[r2SCAN meta-GGA] InSn4Sr (F-43m, cubic): In 5s electron count per atom (filled states) = 1.7, centroid of the occupied In 5s PDOS (EF = 0) = -4.49 eV, In 5p electron count per atom (filled states) = 1.5, centroid of the occupied In 5p PDOS (EF = 0) = -3.07 eV, Sn 5s electron count per atom (filled states) = 1.6, centroid of the occupied Sn 5s PDOS (EF = 0) = -6.83 eV
[r2SCAN meta-GGA] Ce2O2S (P-3m1, trigonal): site-resolved magnetic moment (Ce) = 0.91 Bohr magnetons
[r2SCAN meta-GGA] LaFeNi2 (R-3m): mean atomic volume = 17.8 A^3/atom
[r2SCAN meta-GGA] TiNiGa (P-62m): mean local plus induced spin moment per Ti atom = 0.47 Bohr magnetons
[r2SCAN meta-GGA] Ga4IrNiSr2 (Amm2, orthorhombic): modulus of rigidity (G) = 33.9 GPa, Young's modulus = 86.8 GPa, negative ratio of transverse to axial strain = 0.28, theoretical density = 7.05 g/cm3, bulk modulus −V(∂P/∂V) = 63.3 GPa, universal anisotropy factor AU = 0.85
[r2SCAN meta-GGA] GaRu2Zr (P4/mmm, tetragonal): EFG tensor eigenvalue Vzz for Ru = -6.83 ×10²¹ V/m², asymmetry parameter of the electric field gradient at Ru = 0.29, magnitude of the Ru quadrupole coupling constant = 75.9 MHz, Ru NQR frequency ν_NQR (highest line) = 22.4 MHz, EFG tensor eigenvalue Vzz for Zr = 0.53 ×10²¹ V/m², asymmetry parameter of the electric field gradient at Zr = 0.00
[r2SCAN meta-GGA] Au3Ca4Pd (Pmm2, orthorhombic): unscreened plasma energy of the conduction electrons = 4.05 eV, minimum unscreened ħω_p over polarizations = 3.30 eV, lowest plasmon excitation energy = 8.34 eV, −ε′/ε″ (633 nm) = 0.36, solar absorptance αs (opaque) = 42 %, VLT (10 nm film) = 40 %
[r2SCAN meta-GGA] Na2Pd3Si (R-3m, rhombohedral): lightness (L*) = 76, CIELAB a* = -3, b* (CIELAB color) = 4, chroma in the CIE L*a*b* colour space = 5
[r2SCAN meta-GGA] AsPt3Sr (P4mm, tetragonal): σ_abs/V for a small spherical nanoparticle in water at λ = 400–700 nm = 20 μm²/μm³, σ_abs/V for a small spherical nanoparticle in water at λ = 700–1350 nm = 4.5 μm²/μm³
[r2SCAN meta-GGA] YSc2Rh9 (R-3m): lightness (L*) = 84, CIELAB a* = 2, b* (CIELAB color) = 0.00, chroma in the CIE L*a*b* colour space = 2
[r2SCAN meta-GGA] ordered Cr2Ge0.5Si0.5C (P-6m2, hexagonal): DOS at the Fermi level = 0.62 per eV per atom
[r2SCAN meta-GGA] ordered Hf0.5Ti1.5Mn (P4/mmm, tetragonal) (remark: metallic, and in good metals electrons carry most of the heat): bulk-to-shear modulus ratio = 1.92, longitudinal speed of sound = 4.18 km s⁻¹, transverse speed of sound = 2.32 km s⁻¹, mean sound speed = 2.58 km s⁻¹, characteristic Debye temperature Θ = 303 K, κ_min = 0.76 W/(m·K)
[r2SCAN meta-GGA] NiIr6Ga5 (Immm): net magnetic moment μ = 0.14 Bohr magnetons per atom
[r2SCAN+rVV10] CsPbI2Cl (P4/mmm): EFG tensor eigenvalue Vzz for Cs = -0.22 ×10²¹ V/m², asymmetry parameter of the electric field gradient at Cs = 0.00, magnitude of the Cs quadrupole coupling constant = 0.018 MHz, Cs NQR frequency ν_NQR (highest line) = 0.004 MHz, EFG tensor eigenvalue Vzz for Pb = 2.35 ×10²¹ V/m², asymmetry parameter of the electric field gradient at Pb = 0.00
[r2SCAN+rVV10] Cs2HF (R-3m): effective mass of electrons = 0.71 m0
[r2SCAN meta-GGA] MnSiTi (P-62m, hexagonal): lightness (L*) = 76, CIELAB a* = 7, b* (CIELAB color) = 2, chroma in the CIE L*a*b* colour space = 8
[r2SCAN meta-GGA] BaCu2GaS4 (I-42m, tetragonal): Ga–S nearest-neighbor distance = 2.28 Å, Cu–S nearest-neighbor distance = 2.40 Å, Ba–S nearest-neighbor distance = 3.07 Å
[r2SCAN meta-GGA] Ag2ZrIn (Fm-3m): PDOS(EF) of silver 4d orbitals per eV per atom of Ag = 0.052, PDOS(EF) of zirconium 4d orbitals per eV per atom of Zr = 0.95, PDOS(EF) of indium 5s orbitals per eV per atom of In = 0.012, PDOS(EF) of indium 5p orbitals per eV per atom of In = 0.20
[r2SCAN meta-GGA] PdPt2Y2 (P4/mbm, tetragonal): Y 4d electron count per atom (filled states) = 1.9, centroid of the occupied Y 4d PDOS (EF = 0) = -3.01 eV, Pd 4d electron count per atom (filled states) = 9.4, centroid of the occupied Pd 4d PDOS (EF = 0) = -2.28 eV, Pt 5d electron count per atom (filled states) = 9.0, centroid of the occupied Pt 5d PDOS (EF = 0) = -3.44 eV
[r2SCAN+rVV10] NbTeI3 (P2/c): energy above the convex hull = 0.0 meV per atom, E_coh = 3.28 eV atom⁻¹, theoretical density = 5.59 g/cm3, formation energy E_f calculated with spin–orbit coupling (SOC) = -0.543 eV atom⁻¹
[r2SCAN meta-GGA] Al5MoRu6 (Immm, orthorhombic): elastic constant C44 = 121 GPa, elastic constant C55 = 121 GPa, elastic constant C66 = 122 GPa
[r2SCAN meta-GGA] Ga2Te2Y7 (Imm2, orthorhombic): elastic constant C44 = 28.9 GPa, elastic constant C55 = 45.2 GPa, elastic constant C66 = 49.7 GPa
[r2SCAN meta-GGA] La2Ru (Pnma, orthorhombic): DOS at the Fermi level = 0.61 per eV per atom
[HSE06 hybrid DFT] Ba2SiO2S2 (P21/m): theoretical direct band gap = 4.33 eV, theoretical band-gap energy (incl. SOC) = 4.33 eV
[r2SCAN meta-GGA] Ti4Pd2Zn (R-3m): PDOS(EF) of titanium 3d orbitals per eV per atom of Ti = 0.67, PDOS(EF) of palladium 4d orbitals per eV per atom of Pd = 0.21, PDOS(EF) of zinc 3d orbitals per eV per atom of Zn = 0.006
[r2SCAN meta-GGA] Ca3HLiSb2 (Pnma, orthorhombic): Sb 5s electron count per atom (filled states) = 1.7, occupied Sb 5s band center relative to the valence band maximum = -8.31 eV, Sb 5p electron count per atom (filled states) = 5.0, occupied Sb 5p band center relative to the valence band maximum = -1.35 eV, H 1s electron count per atom (filled states) = 1.6, occupied H 1s band center relative to the valence band maximum = -3.63 eV
[r2SCAN meta-GGA] CuGeY2 (Amm2, orthorhombic): lightness (L*) = 74, CIELAB a* = -2, b* (CIELAB color) = 10, chroma in the CIE L*a*b* colour space = 10
[r2SCAN meta-GGA] CuGa2Sr (Cmcm, orthorhombic): imaginary part of the interband dielectric function at 3 eV = 14, imaginary part of the interband dielectric function at 5 eV = 5.0
[r2SCAN meta-GGA] Mg2Pd4Zn3 (C2/m): DOS at the Fermi level = 0.27 per eV per atom
[r2SCAN+U+rVV10 shifted to the HSE06 gap] AgCl6FeK2 (P21/c, monoclinic): theoretical optical absorption onset relative to Eg = 0.29 eV, photon energy hν at the 10 per micron onset of direct absorption = 2.55 eV, α_direct at λ = 589 nm = 0.00 per μm, ideal solar cell efficiency for a 0.5 μm thick absorber with direct absorption only = 11.9 %
[r2SCAN meta-GGA] Cm2Rh3Cu (R-3m): Rh–Cu nearest-neighbor distance = 2.58 Å, nearest-neighbour distance d(Cm–Rh) = 2.98 Å
[r2SCAN+U] KPuVO5 (C2/c): magnitude of the Pu spin magnetic moment with spin-orbit coupling = 3.29 Bohr magnetons, total spin magnetic moment with spin-orbit coupling = 3.85 μB per formula unit